DFT results

At the HSE06 ΔSCF on r2SCAN+rVV10 geometries level, an N atom (in C6H18N3Zr; bonded to 2 C and Zr; one of 3 alike) of the adsorbed product of the step O-H* + Zr(NMe2)4 → O-Zr(NMe2)3* + HNMe2 on amorphous HfO2 surface at a coverage of 6.7 OH per nm² (0.84 nm⁻² coverage) (remark: not checked against measurements; one small patch, and a learned potential made the glass; the product may have lower forms) shows a core-level shift (CLS) of N 1s relative to N with 2 C and one Zr as bonded neighbours in the isolated Zr(NMe2)4 molecule of -1.03 eV.